Calculated properties

With r2SCAN meta-GGA, we obtain for zinc germanium diarsenide (space group P-4m2, tetragonal) (at T = 300 K) a frequency ω at which the normalized cumulative κ_L of 100 nm grains reaches 50% of 78 1/cm and a frequency ω at which the normalized cumulative κ_L of 100 nm grains reaches 90% of 151 1/cm. Calculations on Cu2YLaO2Se2 (space group P4mm, tetragonal) with r2SCAN meta-GGA (remark: signs depend on the cell's orientation) yield a piezoelectric strain coefficient d15 of -33.7 pC/N, a piezoelectric strain coefficient d31 of -2.0 pC/N and a piezoelectric strain coefficient d33 of 2.5 pC/N. Calculations on Ca4Sb2Te (space group I-42d, tetragonal) (at T = 600 K) with r2SCAN+rVV10 yield a κ_lat of 0.97 W/m-K, an isotopically pure κ_ph of 0.97 W/m-K, a lattice thermal conductivity κ_L for 100 nm grains of 0.84 W/m-K, a lattice thermal diffusivity of 0.70 mm²/s, a constant-volume heat capacity of 1.37 MJ/(m³ K) and a mode-heat-capacity-weighted average anharmonic linewidth as a percentage of frequency of 4.3. With r2SCAN meta-GGA, we obtain for Hf4Ca3SrO12 (space group Pm, monoclinic) (remark: signs depend on the cell's orientation) a linear electro-optic coefficient r21 of 0.18 pm/V, a linear electro-optic coefficient r23 of -0.12 pm/V, a linear electro-optic coefficient r33 of -0.10 pm/V and a linear electro-optic coefficient r13 of 0.00 pm/V.